With r2SCAN+rVV10, we obtain for a top Hf atom (originally bonded to 6 F) carrying 3 NMe2 (the surface has 3 F fewer) on amorphous-phase HfF4 (surface unit cell of 1.39 nm²) (remark: a state may be metastable; one site of one small amorphous model) a QTAIM charge of the Hf atom of 2.55 e, a total Bader charge of the ligands of -1.49 e, a Δz(Hf), outward positive of 0.23 Å, a shortest surface bond of the Hf atom of 2.20 Å and a residual coordination number of the Hf atom to the surface of 3.

With r2SCAN+rVV10, we obtain for the added Hf atom (originally bonded to 6 F) carrying 2 H (the surface has 2 F fewer) on (100) HfF4 with one additional HfF4 unit (surface unit cell of 1.52 nm²) a QTAIM charge of the Hf atom of 2.73 e, a total Bader charge of the ligands of -1.02 e, a Δz(Hf), outward positive of -0.89 Å, a shortest surface bond of the Hf atom of 2.08 Å and a residual coordination number of the Hf atom to the surface of 5.

With r2SCAN+rVV10, we obtain for a top Hf atom (originally bonded to 6 F; already out on the surface, 6.3 Å from its lattice site) carrying 2 CO on fluorinated (-111) surface of monoclinic HfO2 with 18.3 F atoms per nm² (rebuilt surface structure, A_cell = 1.31 nm²) (remark: the surface has many rebuilt forms, and lower ones may exist; the surface is metastable, as it has a lower form) a QTAIM charge of the Hf atom of 2.83 e, a total Bader charge of the ligands of 0.14 e, a Δz(Hf), outward positive of -0.12 Å, a shortest surface bond of the Hf atom of 2.05 Å and a residual coordination number of the Hf atom to the surface of 3.

Calculations on the Hf_Mg defect in ZnMgSe2 in P-4m2 (alloy with ordered site occupancies) with r2SCAN+rVV10 yield a Q_Bader(Hf), q = +2 of 2.07 e, a Q_Bader(Hf), q = +1 of 1.77 e and a Q_Bader(Hf), q = 0 of 1.90 e.